{"formula": "cubic Laves phase LuFe₂", "xc": "RPBE", "E_form [eV/atom]": -0.1}
{"formula": "uranium tetraboride", "sg": "P4/mbm, tetragonal", "lab value": "formation enthalpy = -245.6 kJ/mol (tetragonal, 298 K)", "xc": "HSE06", "E_form [eV/atom]": -0.7}
{"formula": "LaCu₂", "sg": "P6/mmm, hexagonal", "case": "using the r²SCAN-relaxed structure", "xc": "RPA", "E_form [eV/atom]": -0.2}
{"formula": "iridarsenite (iridium diarsenide)", "sg": "P2₁/c, monoclinic", "xc": "BEEF-vdW", "E_form [eV/atom]": -0.4}
{"formula": "rock-salt EuSe", "sg": "Fm-3m", "lab value": "formation enthalpy = -450.4 kJ/mol (298 K)", "xc": "vdW-DF2", "E_form [eV/atom]": -2.1}
{"formula": "A15 V3Ir", "sg": "Pm-3n", "xc": "MS2", "E_form [eV/atom]": -0.5}
{"formula": "Ba₂BiFeS₅", "sg": "Pnma, orthorhombic", "xc": "B3LYP", "E_form [eV/atom]": -1.4}
{"formula": "ilmenite NaBiO3", "sg": "R-3", "xc": "rev-vdW-DF2", "E_form [eV/atom]": -1.3}
{"formula": "zircon-type europium orthovanadate", "xc": "RPBE", "E_form [eV/atom]": -2.6}
{"formula": "rock-salt lanthanum monotelluride", "lab value": "formation enthalpy = -279.2 kJ/mol (298 K, Knudsen effusion mass spectrometry)", "xc": "HSEsol", "E_form [eV/atom]": -1.8}
{"formula": "In4(P2S6)3", "sg": "P21/c", "xc": "rev-vdW-DF2", "E_form [eV/atom]": -0.4}
{"formula": "MnP-type PdGe", "sg": "Pnma", "xc": "BEEF-vdW", "E_form [eV/atom]": -0.4}
{"formula": "YLF", "sg": "I4₁/a, tetragonal", "xc": "B3LYP", "E_form [eV/atom]": -4.1}
{"formula": "titanium dibromide", "sg": "P3̄m1, trigonal", "lab value": "formation enthalpy = -398 kJ/mol (CdI2 type)", "xc": "r2SCAN+rVV10", "E_form [eV/atom]": -1.4}
{"formula": "AgAsSe₂", "sg": "R3̄m, rhombohedral", "lab value": "AgAsSe2 (phase not stated): formation enthalpy = -54.4 kJ/mol (298 K, EMF)", "xc": "r2SCAN", "E_form [eV/atom]": -0.1}
{"formula": "L12 Fe₃Pt", "xc": "r2SCAN, corrected for spin-orbit coupling", "E_form [eV/atom]": -0.2}